1. Ca2RhF8(001) slab (space group C2/m, no. 12), d_slab = 8.5 Å: vdW-DF2 (remark: doubtful: it includes the strain energy of another functional's geometry) specific surface energy 0.62 J m-2
2. UIr2Ge2(100) slab (space group P4/nmm, no. 129), d_slab = 8.3 Å: LDA (remark: not the ground state) specific surface energy 1.58 J m-2
3. Sc2ZrZn (space group P4/mmm), (110) surface, 9.0 Å film: WC (remark: doubtful: it includes the strain energy of another functional's geometry) specific surface energy 1.37 J m-2
4. Ni7Al3(010) slab (space group C2/m, no. 12), d_slab = 3.6 Å: WC (remark: doubtful: it includes the strain energy of another functional's geometry) specific surface energy 2.62 J m-2